Calculated properties

Within DFT (LDA), Sr₃PbTi₂O₉ (space group No. 123) is found to have a calculated lowest direct bandgap of 1.352 eV.
La₅N₄Sb (space group No. 12) (biaxial ε∥ = -0.5%, (010) plane) was studied in PET-OMat-S (machine-learned potential), where its strain-induced change in total energy equals 0.445 meV atom⁻¹ and its average of the two in-plane principal stresses (tension taken as positive) equals -0.585 GPa.
YSc2InN4 (space group Cm) (+1.5% uniaxial strain along [100]) was studied in PET-OMAD-S (machine-learned potential), where its average volume per atom equals 12.4 Å^3/atom.
Within PET-MAD-S 1.6+D3(BJ) (machine-learned potential), ordered InP₀.₅Sb₀.₅ (space group No. 160) is found to have a wavenumber of the lowest-lying optical phonon at the Brillouin zone centre (negative if imaginary) of 28.80 cm⁻¹.
Cd4SnSiO8 (space group F-43m) was studied in DFT-PBEsol, where its ΔEf equals -1.47 eV/atom.
Mo6AlSn (space group Pm-3) was studied in DFT (LDA), where its electronic DOS in a window of about ±0.2 eV centered on the Fermi energy equals 0.562 states/eV per atom.
PbZrO2Se (space group P4/mmm) was studied in DFT-PBEsol (remark: without LO-TO splitting), where its highest phonon wavenumber at q = 0 (without LO–TO splitting) equals 405 cm⁻¹.
YFe₁₀Ge₂ (space group No. 71) was studied in DFT-PBE, where its maximum local spin moment equals 2.470 Bohr magnetons.